r²SCAN gives Ag(BF₄)F in C2/c an elastic constant C11 of 58.4 GPa, an elastic constant C12 of 7.4 GPa, an elastic constant C13 of 43.4 GPa, an elastic constant C22 of 26.2 GPa, an elastic constant C23 of 15.6 GPa and an elastic constant C33 of 76.5 GPa. r2SCAN+rVV10 predicts that C₁₆H₂₃N₃O₆ in P1 has an elastic constant C44 of 6.7 GPa, an elastic constant C55 of 10.6 GPa, an elastic constant C66 of 3.1 GPa, an elastic constant C14 of -1.3 GPa, an elastic constant C15 of 4.3 GPa and an elastic constant C16 of -2.0 GPa. r²SCAN gives Na2Te4O9 in P-1 an elastic constant C44 of 13.2 GPa, an elastic constant C55 of 22.2 GPa, an elastic constant C66 of 11.8 GPa, an elastic constant C14 of -3.0 GPa, an elastic constant C15 of 5.5 GPa and an elastic constant C16 of -2.2 GPa. r²SCAN predicts that Nb₅O₉ in P-1 has an elastic constant C24 of 9.5 GPa, an elastic constant C25 of 6.4 GPa, an elastic constant C26 of 29.8 GPa, an elastic constant C34 of -10.6 GPa, an elastic constant C35 of -16.4 GPa and an elastic constant C36 of -17.3 GPa. r2SCAN+rVV10 gives AgCuS₆ in C2/m an elastic constant C46 of 0.1 GPa. r²SCAN gives CrW₂TeO₁₂ in P1 an elastic constant C45 of 0.7 GPa, an elastic constant C46 of -2.2 GPa and an elastic constant C56 of 10.6 GPa. r²SCAN predicts that Y2Pd2Cu3 in C2/m has an elastic constant C46 of 3.2 GPa. r²SCAN predicts that CaGa2Sb2O7 in R32 has an elastic constant C11 of 122 GPa, an elastic constant C12 of 76.5 GPa, an elastic constant C13 of 20.4 GPa, an elastic constant C33 of 96.2 GPa, an elastic constant C44 of 14.3 GPa and an elastic constant C14 of 4.9 GPa.